1. Y2Ta2C3 (space group C2/m, #12): r²SCAN average atomic basin volume of yttrium from Bader analysis 14.3 Å^3, average atomic basin volume of tantalum from Bader analysis 17.4 Å^3, average atomic basin volume of carbon from Bader analysis 15.1 Å^3
2. MgRh3In2 (space group P4/mmm, #123): r²SCAN In quadrupolar coupling constant CQ (absolute value) 22.5 MHz, highest In NQR frequency 3.76 MHz
3. TiRhZn (space group Cmcm, #63): r²SCAN (remark: metallic, and in good metals electrons carry most of the heat) B/G 2.56, longitudinal sound velocity 5.63 km/s, shear-wave speed cs 2.85 km/s, Debye-averaged speed of sound 3.20 km/s, Debye temperature 388 K, κ_min 1.0 W m⁻¹ K⁻¹
4. ScZrCo2 (space group P4/mmm, #123): r²SCAN E_form -0.34 eV atom⁻¹
5. Ca3MgO (space group Pm-3m, #221): r²SCAN imaginary dielectric function ε2 (interband only) at 0.5 eV 11, imaginary dielectric function ε2 (interband only) at 0.75 eV 4.0, imaginary dielectric function ε2 (interband only) at 1 eV 2.3, imaginary dielectric function ε2 (interband only) at 1.25 eV 1.9, imaginary dielectric function ε2 (interband only) at 1.5 eV 2.7, imaginary dielectric function ε2 (interband only) at 2 eV 10
6. Hf6IrSn2 (space group P-62m, #189): r²SCAN imaginary dielectric function ε2 (interband only) at 0.5 eV 39, imaginary dielectric function ε2 (interband only) at 0.75 eV 29, imaginary dielectric function ε2 (interband only) at 1 eV 24, imaginary dielectric function ε2 (interband only) at 1.25 eV 22, imaginary dielectric function ε2 (interband only) at 1.5 eV 21, imaginary dielectric function ε2 (interband only) at 2 eV 20
7. RbK2InI4 (space group P2/m): r2SCAN+rVV10 electron effective mass along b 0.35 m₀, electron effective mass me* at 5° from the (001) normal 0.64 m₀, effective electron mass at 5° to the a direction 1.7 m₀
8. Mg3Pd3Sn (space group Cmmm, #65): r²SCAN average atomic basin volume of magnesium from Bader analysis 6.7 Å^3, average atomic basin volume of palladium from Bader analysis 27.1 Å^3, average atomic basin volume of tin from Bader analysis 25.5 Å^3